First-principles data

reaction Co(cyclo[CCHCHCHCH])(CO)2* → Co(CO)2* + cyclo[CCHCHCHCH]* on Co/Si-terminated CoSi(100) by harmonic transition-state theory on r2SCAN+rVV10//rev-vdW-DF2 (remark: the same calculation in rev-vdW-DF2 missed its lab check on barriers; the barrier may be far too high, as the path may not begin at the reactant's lowest pose; only an estimate, as no saddle converged; the slab's lower magnetic state isn't used) → log10 of the backward rate constant in s⁻¹ (300 °C, per site at unit coverages) 5.7
interlayer of carbon (8.1 atoms/nm²) sandwiched between two (111) surfaces of L1_2-ordered Al3Sc, written bottom/top, close-packed rows ∥, the two leads aligned with each other by DFT (r2SCAN) (remark: an idealized interface; a lower structure may exist) → mean Bader charge of the interlayer's C atoms -3.11 e, shortest C-Al distance 1.99 Å, shortest C-Sc distance 2.19 Å
a-Si3N4 with 4.3 NH2/nm² and 4.3 NH/nm², bis(acetylacetonato)dioxomolybdenum adsorbed on a full inhibitor layer of acetylacetone (enol) (bound by Hacac + NH2* → C5H7O2* + NH3; 3.4 per nm²), less one molecule per cell,, lateral cell area: 1.16 nm² by ωB97M-V//r2SCAN+rVV10 (remark: not checked against measurements; crowded by its periodic images; one patch of a glass that a learned potential made; the slab has a lower form) → molecular adsorption energy (negative if bound) -1.17 eV
the reaction HCOOH* → HCOO* + H* on Ru(0001) precovered with 9.8 CO per nm², 1.02 nm² cell by harmonic transition-state theory on RPBE//rev-vdW-DF2 → log10 of the forward rate constant in s⁻¹ (200 °C) 3.5, log10 of the forward rate constant in s⁻¹ (300 °C) 5.1, log10 of the forward rate constant in s⁻¹ (400 °C) 6.2, log10 of the backward rate constant in s⁻¹ (300 °C, per site at unit coverages) 5.0
H-transfer step from adsorbed CH3CHCH2 to the Ir(111) surface, CH3CHCH2* → CH2CHCH2* + H* by RPBE//rev-vdW-DF2 (remark: not checked against measurements) → reaction energy (each species adsorbed separately) -0.17 eV
a-Ta2O5 (4.7 OH/nm²), reaction O-H* + Hf(NMe2)4 → O-Hf(NMe2)3* + HNMe2 (Hf(NMe2)4 = tetrakis(dimethylamido)hafnium) at a full inhibitor layer of (dimethylamino)trimethylsilane (bound by SiMe3(NMe2) + H* → SiC3H9* + C2H7N; 3.9 per nm²), less one molecule per cell,, 1.27 nm² surface unit cell, gas-phase pressure of 10 Pa by transition-state theory on optB88-vdW//r2SCAN+rVV10 (remark: not checked against measurements; an unconfirmed saddle; one patch of a glass that a learned potential made; the slab has a lower form; with estimated vibrations) → log10 of the net rate per site in s⁻¹, ignoring competing reactions (150 °C) 0.7, log10 of the net rate per site in s⁻¹, ignoring competing reactions (250 °C) -0.5, log10 of the net rate per site in s⁻¹, ignoring competing reactions (350 °C) -1.3
gaseous (2,4-dimethylpentadienyl)(ethylcyclopentadienyl)ruthenium (Ru(EtCp)(dmpd)), C atom (bonded to H, 2 C and Ru; C-C 1.43 Å, C-Ru 2.18 Å), isolated molecular species by HSE06 ΔSCF on r2SCAN+rVV10 geometries (remark: its lab check passed, but lacked some of these elements) → core-level C 1s binding energy (from the vacuum level, calibrated to one measured line) 290.06 eV, core-level C 1s binding-energy shift (relative to C bonded to 4 H in gaseous CH4) -0.78 eV
bond cleavage in B2* to give 2 B* at the PtSi(011) surface terminated by Si atoms (Miller indices for b < a < c) by rev-vdW-DF2 (remark: not checked against measurements) → reaction energy (each species adsorbed separately) 0.63 eV
Pt(111) with 0.9 Cl per nm² on its terrace, etch step *PtCl + *Cl → PtCl2(g) (the Pt is an adatom, and takes Cl from the terrace), 1.07 nm² cell by rev-vdW-DF2//r2SCAN+rVV10 (remark: not checked against measurements; its electronic state is in doubt; the saddle may be that of another motion) → activation barrier 0.19 eV, reverse barrier (from the adsorbed products) 0.11 eV
InAs (F-43m) with Be on 3.7% of the In sites (6.6×10²⁰ cm⁻³), periodic array of neutral dopants, at the undoped r2SCAN+rVV10 lattice, no spin-orbit coupling by HSE06 on r2SCAN geometries (remark: not checked against measurements) → Fermi level below the valence band edge (undoped host with as many holes in rigid bands) 0.212 eV, density of states at the Fermi level (undoped host with as many holes in rigid bands) 4.8e+21 per eV per cm³
low-density amorphous InGaZnO4 (4.75 g/cm³), In atom (neighbours O at 2.06, 2.18, 2.25 and 2.32 Å; H at 1.72 Å; nearest metal Zn at 3.11 Å; 1.72 Å from the defect) at interstitial H (charge -1; as H on metal; nearest metals In at 1.7 Å, Zn at 3.2 Å, Ga at 3.4 Å, Ga at 3.7 Å and Zn at 3.8 Å) by LAK on r2SCAN geometries (remark: such values missed their lab check, which had only other elements; a learned potential made the glass; usually not the lowest form at this charge) → quadrupole coupling C_Q of ¹¹⁵In -462 MHz, field-gradient asymmetry η 0.46
CsCl-type RuAl(110) with one adsorbed F atom per cell, 101 Å² surface cell by DFT (r2SCAN) (remark: not checked against measurements) → fraction of reflected electrons that keep their in-plane wavevector 0.80, fraction of electrons reflected into another band 0.35
vapor-phase conversion of HfCl4 and SiCl3 into HfCl3 and SiCl4 by an abstraction mechanism by PW6B95-D3(BJ)//ωB97X-D3(BJ) (remark: the same calculation in ωB97M-V missed its lab check on transition metals' reaction enthalpies; strong spin-orbit coupling is left out) → reaction enthalpy at 298 K 48.7 kJ/mol
coincidence interface of Si-terminated CoSi2(111) with Ta-terminated WC-type TaN(0001), 7:12 lattice match, 10.9° rotation, strains of -2.2% and -2.2% in TaN by RPBE (remark: the same calculation in r2SCAN missed its lab check; an idealized interface) → work of adhesion 3.29 J/m²
N_O in a-In2O3, O site originally coordinated by three In atoms at 2.07, 2.08 and 2.14 Å by HSE06 (relaxed in HSE06) (remark: a learned potential made the glass; not checked against measurements, and a related check on crystals missed; one site in one model) → reaction energy of filling the O vacancy (negative if favourable) (from ½N2, charge 0 when empty and -1 when filled, Fermi level at the conduction band minimum) 1.47 eV, reaction energy of filling the O vacancy (negative if favourable) (from ½N2, charge +2 when empty and -1 when filled, Fermi level at the conduction band minimum) 2.48 eV
vacancy-compensated Pb-doped HfO2 (monoclinic, P21/c) with 3.12% Pb on cation sites and 1.56% vacancies on O sites, zero pressure, one Hf31PbO63 SQS by HSE06 on r2SCAN+rVV10 geometries (remark: not checked against measurements) → calculated band gap (counting any defect levels) 4.13 eV
H-transfer step from adsorbed CH3C(CH)OH to the Rh(211) surface, CH3C(CH)OH* → CH3C(C)OH* + H* by harmonic transition-state theory on r2SCAN+rVV10//rev-vdW-DF2 (remark: the same calculation in rev-vdW-DF2 missed its lab check on barriers; the slab's lower magnetic state isn't used) → log10 of the forward rate constant in s⁻¹ (200 °C) 9.2, log10 of the forward rate constant in s⁻¹ (300 °C) 9.9, log10 of the forward rate constant in s⁻¹ (400 °C) 10.4, log10 of the backward rate constant in s⁻¹ (300 °C, per site at unit coverages) 4.8
interstitial O in a stack of monoclinic HfO2(010) between TiN(001) electrodes with 3.7 more O per nm², 1.7 Å from the electrode's outer plane at interface 1, 9.4×10¹³ per cm² by hybrid DFT (HSE06) (remark: one site in one model) → number of Bader electrons that the electrode gains from the defect -1.06, Bader charge of the O atom -1.23 e
polar o-phase Hf0.5Zr0.5O2 (Pca2_1) doped with Ca on 3.12% of cation sites, with 1.56% of the O sites vacant for charge compensation and a further 1.56% vacant uncompensated, zero external stress, single Zr16Hf15CaO62 SQS cell, concerted ferroelectric switching via tetragonal geometry by DFT (LDA) (remark: the same calculation in r2SCAN+rVV10 missed its lab check; real films switch at far lower fields) → intrinsic coercive field from the path's steepest slope (forward) 8.0 MV/cm, intrinsic coercive field from the path's steepest slope (backward) 8.5 MV/cm
bare W(110), MoF6 adsorbed on a full inhibitor layer of pyridine (bound by pyridine → C5H4N* + ½ H2; 4.7 per nm²), 1.48 nm² cell by optB88-vdW//r2SCAN+rVV10 (remark: not checked against measurements; the adsorbed precursor is ionized, so this holds only at about one per cell) → molecular adsorption energy (negative if bound) -2.03 eV
Rh2Si (111) (Pnma), outer planes as cut: Si/Si/Rh/Rh at depths of 0.0/0.2/0.8/1.0 Å, axes: 5.5 × 3.9 × 7.4 Å by RPBE//rev-vdW-DF2 (remark: not checked against measurements) → work function 4.73 eV
antimony–platinum neutral-atom pair in isolation, different orbitals for different spins, lowest state found by scalar-relativistic PBE0 (remark: unlike r2SCAN's) → net number of unpaired spins (0.6 Å apart) 3, net number of unpaired spins (1.2 Å apart) 1
a-SiCN:H with 21 at.% H (modeled as Si46N32C26H28), reaction Si-H + NH3 → Si-NH2 + H2 of one molecule with one Si-H bond, at one 1.49 Å bond picked for a low product, with the attacked Si bonded to 1 H, 2 N and 1 C, and the leaving H to 1 Si, at the transition state by r2SCAN+rVV10 (remark: the glass is a bond-switching model) → Bader charge of the attacked Si 2.96 e, Bader charge of the leaving H -0.52 e, Bader charge of the molecule's N -1.51 e, Bader charge of the transferred H 0.38 e
gaseous Rh(NH2)2, name: diamidorhodium by B2GP-PLYP-D3(BJ)//ωB97X-D3(BJ) → electronic energy of the quartet relative to the doublet 0.57 eV